Compound & Symmetry & Functional & Result \\
\hline
HgNi$_4$Ce & #216 & PBE & net magnetization 0.00 Bohr magnetons per atom \\
ordered MnBr$_{0.5}$Cl$_{1.5}$ & #4 & r2SCAN+U+rVV10 & site magnetic moment (max.) 4.47 μ_B; saturation magnetisation μ_0M_s 0.00 T; FM stabilisation energy against the most favourable competing order -31 meV per magnetic atom \\